Computed values

DFT-r2SCAN gives CuGaO3SSr2 (space group P4/nmm) a ΔH_f of -2.21 eV per atom.
DFT-r2SCAN predicts that F6LiPuRb2 (space group Fm-3m) has an energy separation to the next valence band of the same spin of 0.18 eV.